First-principles data

r2SCAN gives a Si dangling bond back-bonded to three O atoms near the SiO2/Si(001) interface (3.1 Å into the amorphous SiO2 from interface 1, total charge 0, reaction: Si-H + H2O → Si-OH + H2) (remark: one path at one site in one model; only H's modes are counted; not checked against measurements) a zero-point energy correction to the forward activation energy, with hydrogen of -0.130 eV, a ZPE correction to the forward barrier (D) of -0.092 eV, a zero-point vibrational energy correction to the reverse activation barrier, ordinary hydrogen (¹H) of 0.060 eV, a ΔZPE of the reverse barrier with deuterium of 0.042 eV, a ΔZPE of reaction for H of -0.189 eV and a ΔZPE of reaction for D of -0.134 eV.